DFT results

| crystal | symmetry | theory | calculated bandgap energy [eV] |
|---|---|---|---|
| GeSiS3 | P21/c | HSE06 | 2.90 |
| Pd5Te6 | No. 12 | HSE06 | 0.00 |
| La2Pd4SbAs3 | No. 115 | r2SCAN | 0.00 |
| Hg4CdSe5 | I-4m2 | HSE06 | 0.12 |
| BI3 (triiodoborane) | No. 176 | HSE06 | 3.55 |
| PtCu6Zn | P4/mmm | r2SCAN | 0.00 |
| AgSbF6 (silver(I) hexafluoroantimonate) | No. 163 | HSE06 | 3.80 |
| Ba3InP3 | No. 64 | HSE06 | 1.28 |
| Ti2NbCo9 | R-3m | r2SCAN | 0.00 |
| SrCa2Ga2 | No. 127 | r2SCAN | 0.00 |
| CuMgF5 | No. 15 | r2SCAN | 1.63 |
| La2GaAs | No. 63 | r2SCAN+rVV10 | 0.00 |